Computed values

formula, case, functional, remark, lower limit of log10 of the uptake rate on TiN(100) over that on SiO2 (150 °C), lower limit of log10 of the uptake rate on TiN(100) over that on SiO2 (250 °C), lower limit of log10 of the uptake rate on TiN(100) over that on SiO2 (350 °C), upper limit of log10 of the uptake rate on TiN(100) over that on SiO2 (150 °C), upper limit of log10 of the uptake rate on TiN(100) over that on SiO2 (250 °C), upper limit of log10 of the uptake rate on TiN(100) over that on SiO2 (350 °C)
"bare TiN(100) vs. a-SiO2, σ(OH) = 4.1 nm⁻²", "initial uptake of RuO4 after the inhibitor butylamine (100 Pa; a layer with a one-molecule gap in each cell wherever it stays), precursor at 10 Pa", transition-state theory on rev-vdW-DF2//r2SCAN+rVV10 (no better than guessing on published processes), "this method missed its lab check on sticking probabilities; first steps on ideal surfaces, not a film's selectivity; one patch of a glass that a learned potential made; the limits are for a further step that takes 1 s or no time; the slab has a lower form; this approach missed its lab check on selectivity; uptake on TiN(100) is rough", 12.2, 10.7, 9.6, 24.7, 23.1, 21.9